compound; symmetry; theory; result
Mg₈Pt; I4/mmm; r2SCAN; mean net atomic charge of Pt from Bader analysis -5.55 e
La₃Ir₂Cu₄; C2/m; r2SCAN; "mean net atomic charge of La from Bader analysis 1.53 e; mean net atomic charge of Ir from Bader analysis -1.45 e; mean net atomic charge of Cu from Bader analysis -0.42 e"